At the r2SCAN+rVV10 level, tetragonal Rb2PtI4Br2 [I4/mmm] shows a mean Rb Bader volume of 29.2 Å3, a mean Pt Bader volume of 17.6 Å3, a mean I Bader volume of 44.3 Å3 and a mean Br Bader volume of 36.5 Å3.

According to r2SCAN+rVV10, orthorhombic Sr4Sb2S [Cmce] has an electron DOS effective mass of 0.47 m_e, an effective conduction band density of states (300 K) of 8e+18 cm⁻³, an energy separation to the next conduction band of 0.08 eV, an effective hole mass of 1.1 m_e, an effective hole mass for density of states calculations of 1.2 m_e and an effective valence band density of states (300 K) of 3.3e+19 cm⁻³.

According to r2SCAN+rVV10, C9H13ClCuN2O3 [P21] has a volume of 9 Å^3/atom.

At the r2SCAN+U level, cubic AgCu3Ni4O12 [Im-3] shows a C_abs/V of a small sphere in water (400–700 nm) of 23 μm²/μm³ and a C_abs/V of a small sphere in water (700–1350 nm) of 11 μm²/μm³.

At the DFT-r2SCAN level, orthorhombic Sc3MgAu2 [Pmc21] shows a bare plasma frequency ω_pl of 2.32 eV, an RMS Fermi velocity of 2.55 ×10⁵ m/s, a ρλ of 25.6 ×10⁻¹⁶ Ω m², a min. plasma freq. of 1.66 eV, a largest principal value of ω_p of 3.17 eV and a resistivity–mean free path product along the best axis of 15.3 ×10⁻¹⁶ Ω m².

According to DFT-r2SCAN, monoclinic Ta6Mo2Rh [C2/m] has an average Bader charge of Ta of 0.43 e, an average Bader charge of Mo of -0.56 e and an average Bader charge of Rh of -1.46 e.

According to r2SCAN+U, monoclinic Na3Ni2PdO6 [C2/m] has a minimum nickel–oxygen bond distance d_min of 2.00 Å, a minimum palladium–oxygen bond distance d_min of 2.02 Å and a minimum sodium–oxygen bond distance d_min of 2.32 Å.

At the DFT-r2SCAN level, orthorhombic Y2Cu3Si [Pmm2] shows a reflectivity at 450 nm of 41 %, a reflectivity at 550 nm of 60 %, a reflectivity at 633 nm of 65 % and a reflectivity at 650 nm of 65 %.

According to DFT-r2SCAN, rhombohedral Y4Au2Zn [R-3m] has a modulus of rigidity (G) of 30.9 GPa, a Young's modulus of 80.7 GPa, a negative ratio of transverse to axial strain of 0.31, a mass per unit volume of 7.62 g/cm^3, a K of 69.3 GPa and an A_U of 0.19.

According to DFT-HSE06, orthorhombic Au4InBi [Cmcm] has a computed band gap of 0.0 eV.

According to r2SCAN+rVV10, chalcopyrite silver aluminum telluride has a B/G of 2.94, a v_l of 3.68 km/s, a v_t of 1.78 km/s, a mean sound velocity v_m of 2.00 km/s, a Debye characteristic temperature of 191 K and a minimum lattice thermal conductivity of 0.42 W/(m K).

According to DFT-r2SCAN, WAlB4 [Immm] has an average Bader charge of W of 0.97 e, an average Bader charge of Al of 2.40 e and an average Bader charge of B of -0.84 e.